formula, space group, method, result
C10H20N2O6, P2_1/c, r2SCAN+rVV10, C46 -6.3 GPa
Mg2VO3 (magnesium vanadium oxide), P-3m1, r2SCAN+U shifted to the HSE06 gap, "direct absorption onset at α = 1 μm⁻¹ 4.06 eV; calculated onset energy in excess of the band gap Eg 0.91 eV; direct absorption onset at α = 10 μm⁻¹ 4.26 eV; direct-transition absorption coefficient α(589 nm) 0.00 per μm; ideal solar cell efficiency η (thickness L = 0.5 μm, direct absorption) 0.1 %"